First-principles data

* hexagonal SnNi<sub>3</sub> (0001), 8.4 Å thick film: DFT (PBEsol) average nearest-neighbor distance 2.511 Å, slab thickness between the outermost nuclei 6.623 Å, closest atom–atom distance 2.480 Å
* ZrOS (zirconium oxysulfide) in No. 156, two-dimensional (2D) nanosheet, 2 layers thick: rev-vdW-DF2 average nearest-neighbor distance 2.281 Å, vertical distance between the top and bottom atoms 7.665 Å, mean interlayer spacing ⟨d⟩ 5.234 Å